First-principles data

Q: What does DFT (r2SCAN) give for MnIrB2 (space group Amm2)?
A: The modulus of elasticity in shear is 114 GPa and the Young's modulus is 298 GPa.

Q: What does DFT (r2SCAN) give for Zr3C2Sb2 (space group R-3m)?
A: The modulus of elasticity in shear is 30 GPa and the Young's modulus is 76 GPa.

Task: estimate the DFT (r2SCAN) result for L10 NiPt (space group P4/mmm).
Answer: modulus of elasticity in shear 100 GPa and Young's modulus 263 GPa

Task: estimate the r²SCAN+rVV10 result for MgCdS2 (space group R-3m).
Answer: modulus of elasticity in shear 46 GPa and Young's modulus 117 GPa

Task: estimate the DFT (r2SCAN) result for Hf3V11C12 (space group R-3).
Answer: modulus of elasticity in shear 170 GPa and Young's modulus 411 GPa

Task: estimate the DFT (r2SCAN) result for Ca2Mg2ThGe3O12 (space group I-42d).
Answer: modulus of elasticity in shear 72 GPa and Young's modulus 183 GPa

Task: estimate the DFT (r2SCAN) result for Ca2Ni14B (space group P42/mnm).
Answer: modulus of elasticity in shear 78 GPa and Young's modulus 200 GPa

Q: What does r²SCAN+U+rVV10 give for copper peroxide (space group P2_1/c)?
A: The modulus of elasticity in shear is 54 GPa and the Young's modulus is 142 GPa.